At the PBEsol level, the neutral arsenic vacancy in AgGeAsO₅ (C2/c) (32-atom supercell) (remark: doubtful: the cell isn't fully relaxed) shows a net spin magnetization integrated over the cell of 0.842 μ_B and a largest local magnetic moment (spin contribution) of 0.196 μ_B. At the PBEsol level, iron on the silicon site in HgAg₂SiS₃Se (Cm) (sublattice concentration 1/4) (remark: doubtful: the moment doesn't fit the electron count, so bands are partly filled on this k-mesh) shows a net spin magnetization integrated over the cell of 3.334 μ_B and a largest local magnetic moment (spin contribution) of 2.664 μ_B. At the r2SCAN level, neutral oxygen in an interstitial position in MnCoPd₆ intermetallic (P4/mmm) (32-atom supercell) (remark: doubtful) shows a net spin magnetization integrated over the cell of 32.36 μ_B. At the r2SCAN level, gallium on the tin site in a sheet of tin hafnium fluoride Sn₂HfF₈ (sublattice concentration 1/8) shows a net spin magnetization integrated over the cell of 1 μ_B and a largest local magnetic moment (spin contribution) of 0.225 μ_B. According to r2SCAN, the neutral oxygen vacancy (site 2 of 2) in barium ruthenium aluminum oxide Ba₂RuAlO₆ (R-3m) (40-atom supercell) (remark: not the ground state) has a net spin magnetization integrated over the cell of 10 μ_B and a largest local magnetic moment (spin contribution) of 1.635 μ_B. At the HSE06 level, neutral interstitial selenium in strontium copper manganese selenide SrCuMnSe₃ (Cmcm) (36-atom supercell) shows a net spin magnetization integrated over the cell of 24 μ_B and a largest local magnetic moment (spin contribution) of 4.439 μ_B. At the BEEF-vdW level, a neutral F vacancy in CaMnF6 (P312) (24-atom cell) shows a net spin magnetization integrated over the cell of 10 μ_B and a largest local magnetic moment (spin contribution) of 3.608 μ_B. According to r2SCAN+rVV10, iron on the silicon site in silica (I-42d) (25% Fe substitution) has a net spin magnetization integrated over the cell of 4 μ_B. At the PBEsol+D3(BJ) level, the neutral gallium vacancy (site 2 of 2) in gallium aluminum phosphide GaAl₂P₃ (P3m1) (48-atom supercell) (remark: doubtful: the moment doesn't fit the electron count, so bands are partly filled on this k-mesh) shows a net spin magnetization integrated over the cell of 1.218 μ_B and a largest local magnetic moment (spin contribution) of 0.199 μ_B. According to LDA, Si substituting for Al (site 2 of 3) in Al2S3 (R-3) (1 in 16) (remark: doubtful) has a net spin magnetization integrated over the cell of 0.411 μ_B and a largest local magnetic moment (spin contribution) of 0.083 μ_B. At the PBEsol level, neutral platinum on the cobalt site (site 2 of 2) in Co₂PtNi₂Al₅ intermetallic (P4mm) (40-atom supercell) (remark: doubtful) shows a net spin magnetization integrated over the cell of 0.673 μ_B. At the PBEsol level, carbon on the selenium site (site 2 of 3) in wurtz-stannite CdCu₂SiSe₄ (sublattice concentration 1/16) (remark: doubtful) shows a net spin magnetization integrated over the cell of 0.133 μ_B and a largest local magnetic moment (spin contribution) of 0.026 μ_B.